Calculated properties

## gas-phase reaction AlMe2(GeH3) → AlMe2 + GeH3
a collision-limit estimate on PBE0-D3(BJ) results
remark: not checked against measurements
upper bound on log10(k∞/s⁻¹) at 200 °C: -14.3
upper bound on log10(k∞/s⁻¹) at 300 °C: -8.9
upper bound on log10(k∞/s⁻¹) at 400 °C: -5.1

## gas-phase reaction LaCl3(PH3) → LaCl3 + PH3
a collision-limit estimate on CCSD(T)//PBE0-D3(BJ) results
remark: not checked against measurements
upper bound on log10(k∞/s⁻¹) at 200 °C: 9.8
upper bound on log10(k∞/s⁻¹) at 300 °C: 11.0
upper bound on log10(k∞/s⁻¹) at 400 °C: 11.9

## the gas-phase reaction CrI → Cr + I
a collision-limit estimate on ωB97M(2)//PBE0-D3(BJ) results
remark: not checked against measurements
upper bound on log10(k∞/s⁻¹) at 200 °C: -15.0
upper bound on log10(k∞/s⁻¹) at 300 °C: -9.9
upper bound on log10(k∞/s⁻¹) at 400 °C: -6.4

## gas-phase reaction Si(iPr)(NMe2)3 → Si(NMe2)3 + iPr
a collision-limit estimate on r2SCAN-D4//PBE0-D3(BJ) results
remark: not checked against measurements
upper bound on log10(k∞/s⁻¹) at 200 °C: -12.7
upper bound on log10(k∞/s⁻¹) at 300 °C: -6.8
upper bound on log10(k∞/s⁻¹) at 400 °C: -2.6

## gas-phase reaction SiF3(OtBu) → SiF2(OtBu) + F
a collision-limit estimate on PBE0-D3(BJ) results
remark: not checked against measurements
upper bound on log10(k∞/s⁻¹) at 200 °C: -54.7
upper bound on log10(k∞/s⁻¹) at 300 °C: -42.1
upper bound on log10(k∞/s⁻¹) at 400 °C: -33.2

## gas-phase reaction LaCl2(NHtBu) → LaCl2 + NHtBu
a collision-limit estimate on r2SCAN-D4//PBE0-D3(BJ) results
remark: not checked against measurements
upper bound on log10(k∞/s⁻¹) at 200 °C: -22.4
upper bound on log10(k∞/s⁻¹) at 300 °C: -15.1
upper bound on log10(k∞/s⁻¹) at 400 °C: -10.0

## gas-phase reaction GaH2(OEt) → GaH2 + OEt
a collision-limit estimate on ωB97M(2)//PBE0-D3(BJ) results
remark: not checked against measurements
upper bound on log10(k∞/s⁻¹) at 200 °C: -25.5
upper bound on log10(k∞/s⁻¹) at 300 °C: -17.8
upper bound on log10(k∞/s⁻¹) at 400 °C: -12.4

## gas-phase reaction YCp2(OEt) → YCp2 + OEt
a collision-limit estimate on PBE0-D3(BJ) results
remark: not checked against measurements
upper bound on log10(k∞/s⁻¹) at 200 °C: -30.9
upper bound on log10(k∞/s⁻¹) at 300 °C: -22.1
upper bound on log10(k∞/s⁻¹) at 400 °C: -15.8

## gas-phase reaction Ti(SiMe3)(NMe2)3 → Ti(NMe2)3 + SiMe3
a collision-limit estimate on ωB97M-V//PBE0-D3(BJ) results
remark: not checked against measurements
upper bound on log10(k∞/s⁻¹) at 200 °C: -5.0
upper bound on log10(k∞/s⁻¹) at 300 °C: -0.7
upper bound on log10(k∞/s⁻¹) at 400 °C: 2.3

## gas-phase reaction Hf(NMe2)3(dmp) → Hf(NMe2)3 + dmp, dmp: 3-dimethylaminopropyl
a collision-limit estimate on PBE0-D3(BJ) results
remark: not checked against measurements
upper bound on log10(k∞/s⁻¹) at 200 °C: -16.3
upper bound on log10(k∞/s⁻¹) at 300 °C: -9.6
upper bound on log10(k∞/s⁻¹) at 400 °C: -5.0

## the gas-phase reaction Ga(acnac) → Ga + acnac, acnac: 4-methylamino-3-penten-2-onato
a collision-limit estimate on PBE0-D3(BJ) results
remark: not checked against measurements
upper bound on log10(k∞/s⁻¹) at 200 °C: -25.6
upper bound on log10(k∞/s⁻¹) at 300 °C: -18.2
upper bound on log10(k∞/s⁻¹) at 400 °C: -12.9

## the gas-phase reaction InCpMe2 → InMe2 + Cp
a collision-limit estimate on r2SCAN-D4//PBE0-D3(BJ) results
remark: not checked against measurements
upper bound on log10(k∞/s⁻¹) at 200 °C: -6.7
upper bound on log10(k∞/s⁻¹) at 300 °C: -2.1
upper bound on log10(k∞/s⁻¹) at 400 °C: 1.1

## the gas-phase reaction Ge(tBu)Cl3 → GeCl3 + tBu
a collision-limit estimate on r2SCAN-D4//PBE0-D3(BJ) results
remark: not checked against measurements
upper bound on log10(k∞/s⁻¹) at 200 °C: -9.0
upper bound on log10(k∞/s⁻¹) at 300 °C: -3.8
upper bound on log10(k∞/s⁻¹) at 400 °C: -0.2

## gas-phase reaction AlHEt2 → AlEt2 + H
a collision-limit estimate on ωB97M-V//PBE0-D3(BJ) results
remark: not checked against measurements
upper bound on log10(k∞/s⁻¹) at 200 °C: -23.6
upper bound on log10(k∞/s⁻¹) at 300 °C: -16.7
upper bound on log10(k∞/s⁻¹) at 400 °C: -11.8

## the gas-phase reaction InF3(PH3) → InF3 + PH3
a collision-limit estimate on ωB97M-V//PBE0-D3(BJ) results
remark: not checked against measurements
upper bound on log10(k∞/s⁻¹) at 200 °C: 7.8
upper bound on log10(k∞/s⁻¹) at 300 °C: 9.4
upper bound on log10(k∞/s⁻¹) at 400 °C: 10.4

## gas-phase reaction CrO2Me2 → CrO2Me + Me
a collision-limit estimate on ωB97M(2)//PBE0-D3(BJ) results
remark: not checked against measurements
upper bound on log10(k∞/s⁻¹) at 200 °C: -11.0
upper bound on log10(k∞/s⁻¹) at 300 °C: -5.9
upper bound on log10(k∞/s⁻¹) at 400 °C: -2.3

## gas-phase reaction SiF3(NHiPr) → SiF3 + NHiPr
a collision-limit estimate on r2SCAN-D4//PBE0-D3(BJ) results
remark: not checked against measurements
upper bound on log10(k∞/s⁻¹) at 200 °C: -29.3
upper bound on log10(k∞/s⁻¹) at 300 °C: -20.7
upper bound on log10(k∞/s⁻¹) at 400 °C: -14.7

## gas-phase reaction GaH2(OH) → GaH2 + OH
a collision-limit estimate on ωB97M-V//PBE0-D3(BJ) results
remark: not checked against measurements
upper bound on log10(k∞/s⁻¹) at 200 °C: -31.8
upper bound on log10(k∞/s⁻¹) at 300 °C: -23.2
upper bound on log10(k∞/s⁻¹) at 400 °C: -17.2

## gas-phase reaction GaHI2 → GaHI + I
a collision-limit estimate on r2SCAN-D4//PBE0-D3(BJ) results
remark: not checked against measurements
upper bound on log10(k∞/s⁻¹) at 200 °C: -14.8
upper bound on log10(k∞/s⁻¹) at 300 °C: -9.3
upper bound on log10(k∞/s⁻¹) at 400 °C: -5.4

## gas-phase reaction TiCl(OMe)3 → Ti(OMe)3 + Cl
a collision-limit estimate on r2SCAN-D4//PBE0-D3(BJ) results
remark: not checked against measurements
upper bound on log10(k∞/s⁻¹) at 200 °C: -30.1
upper bound on log10(k∞/s⁻¹) at 300 °C: -21.6
upper bound on log10(k∞/s⁻¹) at 400 °C: -15.6

## the gas-phase reaction Lu(OMe)3 → Lu(OMe)2 + OMe
a collision-limit estimate on ωB97M(2)//PBE0-D3(BJ) results
remark: not checked against measurements
upper bound on log10(k∞/s⁻¹) at 200 °C: -30.2
upper bound on log10(k∞/s⁻¹) at 300 °C: -21.8
upper bound on log10(k∞/s⁻¹) at 400 °C: -15.9

## gas-phase reaction Ti(vinyl)4 → Ti(vinyl)3 + vinyl
a collision-limit estimate on r2SCAN-D4//PBE0-D3(BJ) results
remark: not checked against measurements
upper bound on log10(k∞/s⁻¹) at 200 °C: -9.0
upper bound on log10(k∞/s⁻¹) at 300 °C: -4.2
upper bound on log10(k∞/s⁻¹) at 400 °C: -0.8

## gas-phase reaction BEt → B + Et
a collision-limit estimate on r2SCAN-D4//PBE0-D3(BJ) results
remark: not checked against measurements
upper bound on log10(k∞/s⁻¹) at 200 °C: -20.7
upper bound on log10(k∞/s⁻¹) at 300 °C: -14.1
upper bound on log10(k∞/s⁻¹) at 400 °C: -9.4

## gas-phase reaction Ta(NtBu)F3 → Ta(NtBu)F2 + F
a collision-limit estimate on PBE0-D3(BJ) results
remark: not checked against measurements
upper bound on log10(k∞/s⁻¹) at 200 °C: -48.9
upper bound on log10(k∞/s⁻¹) at 300 °C: -37.2
upper bound on log10(k∞/s⁻¹) at 400 °C: -29.0